Simulation summary

r²SCAN run on FeGaO4 in P21/c finished: bulk modulus B = 212 GPa
the study of a defect (r2SCAN, against HSE06's band edges) run on beta-TaON in P21/c, Zr on Ta's site finished: ΔE_f of the defect at midgap under optimal growth conditions for its formation = 1.50 eV
HSE run on orthorhombic Sr2Si in Pnma finished: calculated minimum vertical gap between the valence and conduction bands = 0.82 eV, calculated E_g (with SOC) = 0.82 eV, D_calc = 3.37 g cm⁻³, energy relative to the most stable decomposition products = -28 meV per atom
r2SCAN+rVV10 run on ScV3O9 in C2/c finished: D_calc = 2.73 g cm⁻³, energy relative to the most stable decomposition products = 28 meV per atom, E_coh = 6.23 eV atom⁻¹
r²SCAN run on In2V2O7 in C2/m finished: net magnetization = 0.0 Bohr magnetons per atom
r²SCAN run on cubic perovskite BaNbO3 in Pm-3m finished: net magnetization = 0.0 Bohr magnetons per atom
HSE run on Li3MgMnN3 in R-3 finished: calculated E_gap = 3.0 eV
r²SCAN run on Sc6Ni24Ge12B in P2/m, nonmagnetic calculation finished: formation energy from the elements = -0.5 eV atom⁻¹
rev-vdW-DF2 run on SnSb2Te4 in R-3m finished: net magnetization = 0.0 Bohr magnetons per atom
r2SCAN+rVV10 run on SrAg2SiSe4 in I222 finished: bulk modulus B = 47 GPa
HSE06, as a correction to r2SCAN+rVV10 run on NaLiGa2Si4O12 in C2, (100) surface (remark: a learned potential puts a cut that couldn't be used 0.23 J/m² lower) finished: HSE06 ionisation potential (IP) = 8.82 eV, depth of the HSE06 conduction band minimum below the vacuum level = 2.28 eV
HSE run on Ba8Sr2PdAu3O16 in P-4m2 finished: calculated E_gap = 1.4 eV